Calculated properties

compound; symmetry; system; functional; remark; result
hcp Cd; -; at 4.5 GPa; WC; doubtful; average Fermi velocity 12.54 10⁵ m/s
PdCd; Pm-3m, No. 221; -; rev-vdW-DF2; doubtful; average Fermi velocity 7.853 10⁵ m/s
Mn2FePb; P4/mmm; -; DFT-PBEsol; -; average Fermi velocity 1.862 10⁵ m/s
CaZrPI; R3m, No. 160; using the SrZrPI cell parameters; DFT-PBEsol; -; average Fermi velocity 1.744 10⁵ m/s
RuPtRhAl; F-43m, No. 216; -; DFT-PBEsol; -; average Fermi velocity 2.089 10⁵ m/s
CoAg3; Pm-3m, No. 221; -; DFT (r2SCAN); doubtful; "average Fermi velocity 8.021 10⁵ m/s; near-E_F spin polarization -17.19 %"
Ba2IrAu; R3m, No. 160; -; DFT (r2SCAN); -; average Fermi velocity 2.275 10⁵ m/s
TaMoIrRh; Pmmm, No. 47; using the WMoIrRh cell parameters; OFR2; doubtful; average Fermi velocity 5.751 10⁵ m/s
hcp Mg; -; biaxially strained by +1% in the (0001) plane; DFT-PBEsol; -; average Fermi velocity 10.28 10⁵ m/s
GaAlNBi; P3m1, No. 156; -; DFT-PBEsol; doubtful; average Fermi velocity 7.879 10⁵ m/s
L12 Pt3Ag; -; uniaxial [110] strain of -1%; DFT-PBEsol; -; "average Fermi velocity 4.331 10⁵ m/s; strain energy per atom 0.946 meV per atom; tension-positive uniaxial stress -2.055 GPa"
TaMo; Fd-3m; on the lattice of WMo; DFT-PBEsol; doubtful; average Fermi velocity 7.526 10⁵ m/s